DFT results

BaGe2 (Pnma, orthorhombic), H(i) center
functional: r²SCAN with HSE06 band edges
zero-phonon line for electron capture in charge state 0: 0.68 eV
reorganisation energy λ for electron capture by a centre of charge 0: 0.61 eV

ScSrTe4Y (111) (P2/m, monoclinic), outermost layer Te, subsurface SrYScTe2, from the bulk band edges
functional: DFT-HSE06
E_vac − E_CBM: 3.9 eV

InPd2Y2 (100) (P4/mbm, tetragonal), outermost layer half a plane of In, subsurface Pd
functional: DFT-r2SCAN
surface energy σ: 1.3 J/m²

double perovskite Ca2INaO6, small electron polaron
functional: DFT-r2SCAN
energy gain of the trapped state over the delocalized state: 0.91 eV
energy level below the conduction band minimum: 2.41 eV
distortion energy E_dist: 1.50 eV
activation energy for hopping: 0.56 eV

CLa2Si2W2 (100) (C2/m, monoclinic), outermost layer half a plane of La, subsurface C and, on the other side, outermost layer half a plane of La, subsurface Si
functional: DFT-r2SCAN
average surface energy of the two slab faces: 1.85 J/m²
average of the principal surface stresses (mean of both faces, tension positive): 0.6 N/m

LiS2Sb (4-1-32) (R-3, rhombohedral), outermost layer half a plane of Li6Sb6S10, subsurface S
functional: DFT-r2SCAN
surface energy σ: 0.3 J/m²

Zr3TiO (Pm-3m), (100) surface, ending in ZrTi over Zr2O
functional: DFT-r2SCAN
workfunction: 3.8 eV

Y3Ga5O12 (Ia-3d), Ga on Y's site
functional: DD-RSH-CAM
charge-state transition level (+1/+2) referenced to the VBM: 1.51 eV
charge-state transition level (+1/+2) under the CBM: 5.29 eV
charge-state transition level (0/+1) referenced to the VBM: 1.92 eV
charge-state transition level (0/+1) under the CBM: 4.88 eV
charge-state transition level (-2/0) referenced to the VBM: 5.74 eV
charge-state transition level (-2/0) under the CBM: 1.06 eV